First-principles data

Formula; Space group; System; Method; Remark; Result
(11-20) rhombohedral MgB surface; R-3m, #166; slab thickness = 9.4 Å; DFT-LDA; -; work function 4.14 eV
(110) tetragonal Nb2Ru3Al surface; P4/mmm, #123; slab thickness = 6.6 Å; MS0; doubtful; density of states within about 0.2 eV of the Fermi level 0.657 states/eV per atom